Computed values

formula  space group  system  method  remark  computed gap between filled and empty levels [eV]
Mn3Sn2S2  No. 166  neutral V_Sn (6-fold site), 28-atom cell  DFT-LDA  -  0.000
In5AlP2As4  No. 156  neutral V_P (next to 4 In), 48-atom cell  MS1  doubtful: the moment doesn't fit the electron count, so bands are partly filled on this k-mesh  0.000